{"formula": "orthorhombic WAl3", "sg": "Pmm2, orthorhombic", "case": "neutral W_Al center (site 1 of 3), 32-atom supercell, Al-rich conditions", "xc": "hybrid DFT (HSE06)", "remark": "doubtful: it includes the strain energy of another functional's geometry", "defect formation energy [eV]": 1.73}
{"formula": "(100)-oriented high-pressure UO3 surface", "case": "5.2 Å thick film", "xc": "N12", "remark": "doubtful: it includes the strain energy of another functional's geometry", "surface energy [J/m2]": 0.34}
{"formula": "rhombohedral AmBi", "sg": "R-3m, rhombohedral", "xc": "hybrid DFT (HSE06)", "density of electronic states g(E) within roughly 0.4 eV on either side of the Fermi level [states/eV per atom]": 0.789, "maximum site-projected spin moment [Bohr magnetons]": 6.532}
{"formula": "(10-10)-oriented trigonal MgLa3Al2 surface", "sg": "P-3m1, trigonal", "case": "9.3 Å thick film", "xc": "SOGGA", "E_vac − EF [eV]": 3.18}
{"formula": "monoclinic CuPtNi2Al4", "sg": "C2/m, monoclinic", "xc": "DFT-PBEsol", "mean atomic volume [Å³/atom]": 12.7}
{"formula": "tetragonal PdF4", "sg": "I41md, tetragonal", "case": "Ag_Pd center, 1 out of 8", "xc": "PET-OMat-S (machine-learned potential)", "substitution energy E_sub [eV]": 1.80}
{"formula": "(110)-oriented tetragonal Mg2Sc3Cu surface", "sg": "P4/mmm, tetragonal", "case": "9.2 Å thick film", "xc": "DFT (LDA)", "remark": "doubtful: it includes the strain energy of another functional's geometry", "surface energy [J/m2]": 1.24}
{"formula": "(110)-oriented cubic Sr2AuSb surface", "sg": "Fm-3m, cubic", "case": "11.0 Å thick film", "xc": "DFT-PBEsol", "ionization potential [eV]": 3.15}
{"formula": "monoclinic YNb2O6", "sg": "C2/m, monoclinic", "xc": "DFT (r2SCAN)", "shortest interatomic contact [Å]": 1.873}
{"formula": "tetragonal Sc2CuGa2", "sg": "P4/mbm, tetragonal", "case": "neutral Ga_Sc center, calculated in a cell of 30 atoms", "xc": "r²SCAN+rVV10", "density of electronic states g(E) within roughly 0.4 eV on either side of the Fermi level [states/eV per atom]": 0.566}
{"formula": "trigonal NbWSe3Te", "sg": "P3m1, trigonal", "xc": "DFT (LDA)", "density of electronic states g(E) within roughly 0.4 eV on either side of the Fermi level [states/eV per atom]": 0.472}
{"formula": "(001)-oriented orthorhombic Pu2Pt surface", "sg": "Pnma, orthorhombic", "case": "18.4 Å thick film", "xc": "DFT (LDA)", "net magnetization [μ_B/atom]": 3.83}